Calculated properties

When an O vacancy with added N near the interface of amorphous HfO2 on amorphous InGaZn4O7 (0.6 Å into the amorphous InGaZn4O7 from interface 1) is calculated with HISS (remark: one site in one model; a nearby site is lower; a lower state of another sort isn't counted; includes a wider rearrangement of the stack; a lower structure may be missing; its depth differs with its charge; not checked against measurements), the Eb(N) at constant q = +2 (vs. free N atom, Eb > 0 means bound) is 1.95 eV, the energy released on binding a free N atom, with the Fermi level at the valence-band maximum of amorphous InGaZn₄O₇ is 1.95 eV and the N binding energy with EF at midgap of a-InGaZn₄O₇ (free-atom reference, positive = bound) is 1.95 eV.